r2SCAN+rVV10 run on uranium oxide telluride (space group P4/nmm) finished: density = 10.44 g/cc, ΔE vs. competing phases = -40 meV per atom, atomisation energy per atom = 6.20 eV atom⁻¹, DOS at the Fermi level = 0.17 per eV per atom; vs experimental value: density = 10.55 g/cm³ (tetragonal)
r2SCAN+rVV10 run on lithium selenogallate (space group P-4m2) finished: bulk elastic modulus = 45 GPa
G0W0 from r2SCAN run on As2Rb6TeZn (space group R-3m) finished: bandgap calculated with G0W0 = 2.03 eV
RPBE run on Cd4In4IrLi3Pd4(110) (space group Fm-3m) (remark: relaxed again to a volume 8% larger than its try's) finished: carbon adsorption energy calculated with the RPBE functional = 2.77 eV
HSE06 hybrid DFT run on In2N4SnZn (space group I-42m) finished: theoretical VBM–CBM gap = 0.8 eV
r2SCAN meta-GGA run on Ni4VW3O16 (space group C2) finished: mean atomic volume = 10 A^3/atom
r2SCAN meta-GGA run on Ge16MoSi32Sn15 (space group P-4) finished: E_f = 0.1 eV atom⁻¹
r2SCAN meta-GGA run on SnTaW2 (space group P4/nmm) finished: density = 14.61 g/cc, ΔE vs. competing phases = 219 meV per atom, atomisation energy per atom = 6.66 eV atom⁻¹, DOS at the Fermi level = 0.73 per eV per atom
r2SCAN meta-GGA run on InPt2SbZr2 (space group P-4m2) finished: E_f = -1.1 eV atom⁻¹
r2SCAN+rVV10 run on As4CsPd6Rh4Zn4 (space group I4/mmm) finished: shear modulus μ = 50 GPa, Young's modulus E = 128 GPa
r2SCAN meta-GGA run on NaLiY2C2 (space group I4/mmm) finished: theoretical minimum direct energy gap = 0.30 eV
DFT-LDA run on Ag2NiZn5 (space group Amm2) finished: shear modulus μ = 36 GPa, Young's modulus E = 99 GPa
r2SCAN+U run on NaLiCa2Mn2V4(PO4)6 (space group P1) finished: bulk elastic modulus = 110 GPa
r2SCAN+rVV10 run on NaNbTe2 (space group P63/mmc), elements: metals (remark: another defect is cheaper) finished: energy cost of the most favourable interchange of two atoms of different species = 4.04 eV
r2SCAN+rVV10 run on ordered Cs0.5Na0.5Tl3Sr6O8(01-12) (space group P3m1) finished: surface energy per unit area = 0.5 J/m²
r2SCAN meta-GGA run on Ag2Al4AsPS4 (space group Pmc21) finished: E_f = -0.8 eV atom⁻¹
r2SCAN meta-GGA run on Cu2Hg6Nb (space group Immm) finished: density = 13.54 g/cc, ΔE vs. competing phases = 222 meV per atom, atomisation energy per atom = 1.67 eV atom⁻¹, DOS at the Fermi level = 0.40 per eV per atom
r2SCAN meta-GGA run on MgSe (space group Cmcm), (001) surface finished: surface energy per unit area = 0.3 J/m²
derived from HSE06, and from the study of self-trapping (r2SCAN, with the carrier's self-interaction removed) run on NaO4SbSr (space group P2_1/c) finished: theoretical band gap minus the self-trapped hole level depth = 2.13 eV
r2SCAN+rVV10 run on arsenic(III) iodide (space group R-3) finished: E_f = -0.2 eV atom⁻¹; vs experimental value: formation enthalpy = -58.2 kJ/mol (D0_5, trigonal, 298 K)
r2SCAN meta-GGA run on LaO6SbTi (space group P312) finished: hydrogenic donor binding energy = 66.65 meV, donor Bohr radius = 5.1 Å, static permittivity εs in the screened Coulomb potential of a point charge = 21.5
r2SCAN+rVV10 run on CISc2 (space group P6_3/mmc) finished: magnetic moment = 0.0 μB/atom
r2SCAN+rVV10 run on Rb2Au (space group P-3m1), (0001) surface finished: surface energy per unit area = 0.1 J/m²
r2SCAN meta-GGA run on LiCuAl2S4 (space group P21) finished: shear modulus μ = 31 GPa, Young's modulus E = 80 GPa